Calculated properties

With r2SCAN on r2SCAN+rVV10 geometries, we obtain for a substrate-free HfO₂ film with a thickness of 8 cation layers, cut parallel to the (110) plane of the polar Pca21 crystal (polar axis c, with 1 HCl taken up on each face per 36 Å² cell) (remark: not checked against measurements; sensitive to the arrangement of H) an absolute vacuum-level difference between the two surfaces of 0.00 eV.
With HSE06 on r2SCAN+rVV10 geometries, we obtain for an unsupported 6-cation-layer ZrO₂ (100) slab cleaved from the antipolar Pbca phase (indexed on a 10.1 × 5.3 × 5.1 Å cell, with 1 HCl taken up on each face per 27 Å² cell) (remark: not checked against measurements; sensitive to the arrangement of H) an absolute vacuum-level difference between the two surfaces of 0.00 eV and an ionisation energy change ΔIE from the bare film (bulk band-edge reference, two-face average) of 0.64 eV.
Calculations on a t-Hf₀.₅Zr₀.₅O₂ (110) slab in vacuum (P42/nmc, 6 cation layers) (indexed on a 3.6 × 3.6 × 5.2 Å cell, Hf and Zr in alternate planes, with 2 × (O replaced by NH) on each face per 26 Å² cell) with r2SCAN+rVV10 (remark: not checked against measurements; it may have no barrier to the lower form; sensitive to the arrangement of H; only metastable) yield an absolute vacuum-level difference between the two surfaces of 0.01 eV and an ionisation energy change ΔIE from the bare film (bulk band-edge reference, two-face average) of -2.09 eV.
Calculations on a free-standing rutile (P42/mnm) TiO₂(101) slab with 6 cation layers (2×1 cell, with 1 H2O taken up on each face per 50 Å² cell) with LDA on r2SCAN+rVV10 geometries (remark: not checked against measurements; sensitive to the arrangement of H) yield an absolute vacuum-level difference between the two surfaces of 0.00 eV.
With LDA on r2SCAN+rVV10 geometries, we obtain for an unsupported monoclinic θ-Al₂O₃(001) film (C2/m, 6 cation layers) (indexed on a 11.8 × 2.9 × 5.6 Å cell, 2×1 cell, with 1 H2O taken up on each face per 34 Å² cell) (remark: not checked against measurements; sensitive to the arrangement of H) an absolute vacuum-level difference between the two surfaces of 0.00 eV.